Calculated properties

r2SCAN on r2SCAN+rVV10 geometries run on fluorinated monoclinic HfO₂(1̄11) surface (18.3 F/nm²), surface F atom (bonded to 2 Hf; 3.1 Å below the adsorbate-free surface's top heavy atom) beside intact adsorbed AlCl3, 0.76 nm⁻² coverage (remark: the surface is metastable, as it has a lower form; a bond of the surface opens) finished: initial-state Bader charge of F (no core hole) = -0.76 e, F Bader charge (core-hole state, incl. hole charge) = -0.03 e
r2SCAN+rVV10 on rev-vdW-DF2 geometries run on bare Ta(110) substrate, ordered monolayer of the sulfonic acid C12H26O3S (R-SO3H → RSO3* + ½ H2, R = dodecyl), Γ = 4.35 molecules nm⁻², 1/cell (remark: this kind of calculation missed its lab check; such changes were mostly too negative) finished: ΔWF upon coating = -3.73 eV
r2SCAN+rVV10//rev-vdW-DF2 run on the reaction cyclo[CH(SiCl3)CHCHCHCH]* → cyclo[CH(SiCl2)CHCHCHCH]* + Cl* on Si-terminated Mo5Si3(110) (remark: the same calculation in rev-vdW-DF2 missed its lab check) finished: activation barrier relative to the adsorbed reactant = 1.11 eV, E_a,app (from the gas-phase reactant) = -0.72 eV
PBEsol on r2SCAN geometries run on non-crystalline Al₂O₃ with F, in reconstructed form, recoil ejection of O from the surface, O recoil perpendicular to and away from the surface, site 1.41 Å below the outermost atom, 3 O–Al surface bonds, cell area 1.11 nm², 0 K (remark: not checked against measurements; a learned potential made the glass) finished: neutral O removal energy at frozen geometry = 10.06 eV
DFT (r2SCAN) run on VN [P-6m2], Mn migration by the vacancy mechanism, on V's site, paired with a vacancy of V (remark: this method missed its lab check) finished: diffusion activation energy at constant vacancy concentration = 2.12 eV
hybrid DFT (HSE06) run on α-quartz SiO2 [P3221], Sn on Si's site next to interstitial Cu, charge +2, spin 1/2, about C1 symmetry, nucleus: Cu with 4 O at 1.87 to 2.22 Å, part of the defect and with the most spin (remark: transition-metal guests' couplings missed their lab check; much of the isotropic part may be the PAW potential's error; the orbital term is left out, and may be large) finished: A_iso(⁶³Cu) = 36.5 MHz
PBE0-D3(BJ)//ωB97X-D3(BJ) run on the gas-phase dissociative ionization e⁻ + Pt(CO)2(NCMe) → Pt(CO)2⁺ + MeCN + 2 e⁻, NCMe: acetonitrile (remark: not checked against measurements) finished: E_th (thermochemical, 0 K) = 9.55 eV
TASK on r2SCAN+rVV10 geometries run on 2H-MoSe₂:C (P63/mmc, [C] = 6.7×10²⁰ cm⁻³, 2.08% of Se sites), layered bulk, periodic dopants (q = 0), undoped r2SCAN+rVV10 cell, w/o SOC (remark: not checked against measurements) finished: computed mean in-gap impurity-band position ⟨E_IB⟩ − E_VBM = 0.84 eV, computed low-energy edge of the impurity band in the forbidden gap, measured from the VB top = 0.82 eV, computed energy above the VBM of the top of the impurity band in the bandgap = 0.90 eV, filling fraction of the dopant-induced band in the gap = 0.0 %, C site-projected character of the impurity band (IB) within the bandgap = 15 %, projection of the in-gap impurity band onto the atoms adjacent to C = 12 %
HSE06 on r2SCAN geometries run on amorphous InGaZnO_x (In/Ga/Zn molar ratio 3/2/1), In atom (with a share of the trapped electrons; neighbours O at 2.17, 2.19, 2.26, 2.29 and 2.35 Å; nearest metal In at 2.95 Å; 2.68 Å from the defect) at interstitial H (charge -1; as a hydroxyl; nearest metals Ga at 2.4 Å, Ga at 2.5 Å, Zn at 2.5 Å, In at 2.7 Å and In at 2.7 Å) (remark: such values missed their lab check, which had only other elements; a learned potential made the glass; it may ionize in a larger cell; metals trap two of the electrons, and in HSE06 such forms are almost never as stable as charge +1) finished: indium-115 quadrupolar coupling C_Q = 145 MHz, quadrupolar asymmetry parameter η_Q = 0.12
DFT (r2SCAN) run on cubic BAs [F-43m], vanadium (V, which isn't a vacancy) on B's site, in its lowest form at each charge (remark: not checked against measurements) finished: (0/−1) thermodynamic transition level above the valence band edge = 1.30 eV, pressure coefficient of ε(0/-1) − E_V = -38 meV/GPa, pressure coefficient of the depth of the (0/-1) charge transition level below the conduction band edge = 31 meV/GPa
HISS run on AlN, (v_Al + C_N) complex, net magnetization 1 μB (q = +3), 0 μB (q = +2) (remark: it has rearranged away from the named sites; the same atoms are lower as another defect; an unsure charge correction; this method missed its lab check) finished: (+3/+2) thermodynamic transition level above the valence band edge = 1.46 eV, (+3/+2) thermodynamic transition level below the conduction band edge = 5.16 eV
r2SCAN+rVV10 run on shorted PbTiO₃-based FeCAP (P4mm phase, (001) orientation) with Cu(001) electrodes, 16 cation-plane slab terminated by TiO₂ at the bottom and PbO at the top, Cu electrodes (fcc) strained in-plane to the film, abrupt interfaces, single domain, P up (away from the bottom interface), planes counted starting at the interface P points away from (remark: not checked against measurements; the electrode is strained by up to 8.7%) finished: avg. cation Bader charge, cation plane no. 1 = 2.24 e, avg. cation Bader charge, cation plane no. 2 = 1.44 e, avg. cation Bader charge, cation plane no. 3 = 2.30 e, avg. cation Bader charge, cation plane no. 4 = 1.43 e, avg. cation Bader charge, cation plane no. 5 = 2.30 e, avg. cation Bader charge, cation plane no. 6 = 1.43 e
r2SCAN+rVV10 run on short-circuited Ru(0001)/Hf₀.₅Zr₀.₅O₂(111)/Ru(0001) capacitor with a polar Pca2_1 film, 6 cation planes thick, ordered alloy, hcp Ru strained to fit the film, abrupt single-domain model, polarization counted from cubic fluorite, with Sc in place of all the outermost cations and 1/2 O removed for each outermost cation at its top interface, polarized away from the top interface, at the interface that the polarization points toward (remark: not checked against measurements) finished: O(film)–Ru(electrode) contacts per unit interface area = 6.6 per nm², min. contact length (film O to electrode Ru) = 2.04 Å, mean contact distance between the film's oxygen and the electrode's ruthenium atoms = 2.09 Å, Zr(film)–Ru(electrode) contacts per unit interface area = 17.7 per nm², min. contact length (film Zr to electrode Ru) = 2.97 Å, mean contact distance between the film's zirconium and the electrode's ruthenium atoms = 3.41 Å
G0W0@ωB97X-D3(BJ)//ωB97X-D3(BJ) run on gaseous Rh(CNMe), name: (methyl isocyanide)rhodium (remark: not checked against measurements) finished: binding energy of occupied level 7 counted down from the HOMO, degenerate levels counted once = 13.9 eV, binding energy of occupied level 8 counted down from the HOMO, degenerate levels counted once = 16.2 eV, binding energy of occupied level 9 counted down from the HOMO, degenerate levels counted once = 18.3 eV, binding energy of occupied level 10 counted down from the HOMO, degenerate levels counted once = 24.6 eV, binding energy of occupied level 11 counted down from the HOMO, degenerate levels counted once = 29.3 eV
r2SCAN+rVV10 run on a single N adatom on Mo(100) (remark: not checked against measurements; the slab's magnetism may be an artefact) finished: adatom adsorption energy, E_ads = E(slab+atom) − E(slab) − E(atom) = -7.379 eV
r2SCAN-D4//ωB97X-D3(BJ) run on gas-phase dissociative electron attachment e⁻ + SeH(OSiMe3) → Se(OSiMe3)⁻ + H (remark: not checked against measurements) finished: E_th (thermochemical, 0 K) = 0.95 eV
DFT (r2SCAN) run on HfC [Fm3̄m, cubic], Ir in solid solution, element-rich limits at μ_i = μ_i(pure element) or where a vacancy formation energy reaches zero, other compounds neglected (remark: this method missed its lab check) finished: equilibrium activation energy Q for diffusion via Hf vacancies in the Hf-rich limit, measured from its lowest-energy site = 12.53 eV, equilibrium E_a for C-vacancy-assisted diffusion from the ground-state site, Hf-rich = 3.41 eV, equilibrium E_a for Hf-vacancy-assisted diffusion from the ground-state site, C-rich = 11.09 eV, equilibrium activation energy Q for diffusion via C vacancies in the C-rich limit, measured from its lowest-energy site = 7.74 eV
HSE06 at r2SCAN's lattice run on BN [F4̄3m, cubic], point defect Bᵢ, charge 0, C2v symmetry, local vibrational mode: the 3rd highest of 3 (remark: may lie within the host's longitudinal optical band) finished: harm. freq. = 1359 cm⁻¹
hybrid DFT (HSE06) run on Si, (Liᵢ + Pt_Si) complex, charge -1, spin 1, about Cs symmetry, nucleus: Si with 4 Si at 2.35 to 2.37 Å, 3.72 Å from the atom with the most spin, mean of 2 alike (remark: the ground state is unsure; sensitive to the k-mesh) finished: site spin magnetisation (Voronoi-cell integration) = 0.041 electrons, spin-up minus spin-down s occupation in the atom's PAW sphere = 0.004 electrons, p-projected spin magnetization within the atom's PAW sphere = 0.008 electrons, d-orbital spin population in the atom's PAW sphere = 0.004 electrons
HSE06 ΔSCF on r2SCAN+rVV10 geometries run on H-terminated Ge(111) (one H per top-layer Ge atom), C atom (in C3H9Si; bonded to 3 H and Si; one of 3 alike) of the adsorbed product of the step Ge-H* + SiMe3(NMe2) → Ge-SiMe3* + HNMe2, 0.80 nm⁻² coverage (remark: not checked against measurements; the product may have lower forms) finished: C 1s BE shift referenced to C attached to 3 H and one Si in TMSDMA vapor = -0.97 eV
rev-vdW-DF2 run on BH₂ on the (211) surface of iridium precovered with 14.6 fluorine atoms per nm², surface cell area 1.09 nm² (remark: the layer rearranges into a higher form than its reference, and a lower one may exist; the layer has a lower arrangement that the search missed) finished: Bader charge on the adsorbate (net) = 0.47 e, work-function difference between the surface with and without the adsorbate = -0.35 eV, highest harmonic vibrational frequency of the adsorbate = 2598 cm⁻¹
hybrid DFT (HSE06) run on monoclinic ZrO₂ [P2₁/c, monoclinic], (Y_Zr + N_O) complex, charge +3, spin 1/2, on the O site with 3 Zr at a mean 2.09 Å, about C1 symmetry, nucleus: O with 1 N at 1.36 Å and 3 Zr at 2.26 to 2.41 Å, 1.36 Å from the atom with the most spin finished: ¹⁷O A-tensor eigenvalue of smallest magnitude = 7.43 MHz, ¹⁷O HFC principal value A_ii (second largest in magnitude) = 9.83 MHz, principal component of A(¹⁷O) with the largest absolute value = -58.4 MHz, core correction A_1c to the ¹⁷O Fermi-contact hyperfine coupling = 16.1 MHz
DD-PBE0 on HSE06 geometries run on zinc-blende SiGe [F-43m], Sn on Ge's site next to a vacancy of Si, an ordered alloy, charge +1, spin 1/2, about Cs symmetry, nucleus: Si with 4 Ge at 2.40 Å, 6.09 Å from the atom with the most spin, mean of 2 alike (remark: sensitive to the k-mesh; the isotropic part lacks core polarization) finished: A_iso(²⁹Si) = -6.07 MHz, b(²⁹Si) (A∥ = a + 2b) = -1.84 MHz
hybrid DFT (HSE06) run on HfSiO4 [I41/amd], Cu on Hf's site, charge 0, spin 3/2, about Cs symmetry, nucleus: Si with 4 O at 1.57 to 1.67 Å, 3.49 Å from the atom with the most spin (remark: a lower, rearranged state exists; the ground state is unsure; the isotropic part lacks core polarization) finished: smallest-magnitude principal value of the ²⁹Si hyperfine tensor = 8.99 MHz, intermediate-magnitude principal value of the ²⁹Si hyperfine tensor = 9.61 MHz, ²⁹Si principal hyperfine coupling constant of largest magnitude = 9.83 MHz
r2SCAN on r2SCAN+rVV10 geometries run on beta-Ga₂O₃ (010) (clean surface), surface Ga atom (bonded to 4 O, and to N of the adsorbate; 0.2 Å below the adsorbate-free surface's top heavy atom) beside reacted SiMe2(NMe2)2 (split into C4H12NSi (on Ga and O) and C2H6N (on Ga)), 0.73 nm⁻² coverage (remark: the surface is metastable, as it has a lower form; other products may be lower) finished: initial-state Bader charge of Ga (no core hole) = 1.87 e, Ga Bader charge (core-hole state, incl. hole charge) = 2.22 e
DFT (r2SCAN) run on amorphous Ga-Zn oxide (Ga:Zn = 1:2), O atom (bonded to 2 Ga and 2 Zn; 3.27 Å from the defect) at an O vacancy (charge 0; the missing O was bonded to 2 Ga and 1 Zn; nearest metals Zn at 1.5 Å, Ga at 1.9 Å, Ga at 2.4 Å, Zn at 3.2 Å and Zn at 3.4 Å) (remark: such values missed their lab check; a learned potential made the glass) finished: oxygen-17 quadrupolar coupling C_Q = 3.09 MHz, quadrupolar asymmetry parameter η_Q = 0.49
DFT (r2SCAN) run on InGaZnO₄ (amorphous), Ga atom (bonded to 4 O; 3.86 Å from the defect) at an O vacancy with one H 2.1 Å away (charge -1; as H on metal; the missing O was bonded to 1 Ga and 2 Zn; the metals nearest to the vacant site are Zn at 1.4 Å, Ga at 1.6 Å, Zn at 2.8 Å, Zn at 3.4 Å and Zn at 3.6 Å) (remark: not checked against measurements; a learned potential made the glass; metals trap two of the electrons, and in HSE06 such forms are almost never as stable as charge +1; without the cell's charged background, about 0.2 eV higher per unit of positive charge; with the core hole its sign may differ) finished: Ga 1s binding energy shift without final-state effects, relative to the Ga average in the defect-free film = -0.21 eV, initial-state contribution to the Ga 1s binding energy shift, referenced to the same atom with no defect present = -0.18 eV
optB88-vdW on rev-vdW-DF2 geometries run on bare Au(111) substrate, ordered monolayer of the thiol C11H22S (R-SH → RS* + ½ H2, R = undec-10-enyl), Γ = 4.58 molecules nm⁻², 1/cell (remark: this kind of calculation missed its lab check; without the metal adatoms that real thiolates bind; such changes were mostly too negative; noisy by about 0.05 eV; without the herringbone reconstruction) finished: ΔWF upon coating = -1.21 eV
DFT (r2SCAN) run on Si₂N₂O [Cmc2₁, orthorhombic], point defect v_N, charge +3, atom: O with 3 Si at 1.76 to 1.93 Å, 4.6 Å from the defect (remark: metastable, as the same atoms form a lower defect; a lower, rearranged state exists) finished: ground-state partial charge on oxygen from Bader analysis = -1.66 e, Δq_Bader(O) relative to the pristine bulk = -0.02 e
DFT-PBEsol run on P at the Al site in the (111)-oriented Al₃Sc/TiN coincidence-lattice interface with Ti-terminated TiN, areal solute density 1/0.87 nm⁻², commensurate 1:4 surface cells, θ = 0°, ε(TiN) = -3.4%, -3.4% (remark: not checked against measurements; an idealized interface, with no sites tried inside the TiN) finished: energy of the solute at its most stable segregation site minus that on a substitutional site in bulk Al₃Sc = -0.62 eV
LAK on r2SCAN geometries run on amorphous InGaZnO_x (In/Ga/Zn molar ratio 3/1/1), Zn atom (bonded to 4 O; 2.29 Å from the defect) at an O vacancy holding one H (charge +1; as H on metal; the missing O was bonded to 2 In and 2 Zn; nearest metals Zn at 1.5 Å, In at 2.2 Å, In at 2.3 Å, Zn at 2.3 Å and Zn at 3.4 Å) (remark: such values missed their lab check; a learned potential made the glass) finished: QCC C_Q for Zn-67 = 24.4 MHz
r2SCAN+rVV10//rev-vdW-DF2 run on CH₃CH₂I(ads) → CH₂CH₂I(ads) + H(ads) on chd-precovered (1.9 nm⁻²) Ru(0001), 1.59 nm² cell, chd: 1,3-cyclohexadiene (remark: the same calculation in rev-vdW-DF2 missed its lab check on clean surfaces' barriers; any barrier to entering the layer is left out; only an estimate, as no saddle converged; a reactant or product has no intact minimum; further bonds break past the saddle) finished: E_a,app (from the gas-phase reactant) = -0.35 eV